| Compound | Symmetry | System | Theory | Remark | Result |
|---|---|---|---|---|---|
| Mg2Cr2Fe4B7C | C2/m, No. 12 | pair in the far arrangement | r²SCAN | - | largest spin moment on one atom 1.690 μB |
| Ti5Te | Cmmm, No. 65 | neutral oxygen at an interstitial site, 36 atoms/cell | GGA-PBEsol | - | density of states within about 0.4 eV of the Fermi level 1.234 states/eV per atom |
| CrAu12Ag3 | P4/mmm, No. 123 | neutral silver-site vacancy (site 1 of 2), 32 atoms/cell | GGA-PBEsol | - | mean outward shift of the defect site's first shell of neighbours -0.045 Å; largest shift of a host atom 0.070 Å |
| Pt4PdAu (101) | P4/mmm, No. 123 | slab thickness = 10.8 Å | vdW-DF2 | - | work function 5.6 eV |
| V3B2 | P4/mbm, No. 127 | tellurium on the boron site, 1 of 12 replaced | r2SCAN+SOC | - | density of states within about 0.4 eV of the Fermi level 0.388 states/eV per atom |
| CoVO4 (100) | C2/m, No. 12 | slab thickness = 16.6 Å | HSE | - | surface energy 0.9 J/m² |
| Nb4PdPt5 | Cmmm, No. 65 | - | r²SCAN | - | volume 16 Å³ per atom |
| HfAuIn (001) | Cmcm, No. 63 | slab thickness = 8.4 Å | optB86b-vdW | - | work function 4.1 eV |
| LaSi | - | (001) slab, around 12 angstroms thick, outermost lanthanum swapped out for zirconium | GGA-PBEsol | - | computed band gap 0.0 eV |
| Ta2AuAl | P4/mmm, No. 123 | - | WC | doubtful: it includes the strain energy of another functional's geometry | energy of formation -0.2 eV per atom |
| Sn2Si6C7Ge | Cm, No. 8 | neutral carbon-site vacancy (site 4 of 7), 32 atoms per supercell, pure elements as reference | r²SCAN | - | defect formation energy 1.1 eV |
| Nb10Si6C | P-31m | neutral Nb vacancy (site 3 of 3), 34-atom cell | r²SCAN | - | largest shift of a host atom 0.109 Å |
| TaVO5 | P-1, No. 2 | - | vdW-DF | doubtful: it includes the strain energy of another functional's geometry | energy of formation -2.8 eV per atom |
| Hf2Ti2CrN4 | Cm | - | HSE03 | - | computed band gap 0.0 eV |
| Ba2Cu4Zn5 | C2/m | (100) surface, 15.3 Å film | r²SCAN | - | mean distance to the nearest neighbour 2.555 Å; distance between the film's outermost nuclei 14.94 Å; shortest distance between two atoms 2.331 Å |
| Ca5Ag2Cd | Fmmm, No. 69 | indium on the silver site, 1 of 8 replaced | HSE | - | density of states within about 0.4 eV of the Fermi level 0.588 states/eV per atom |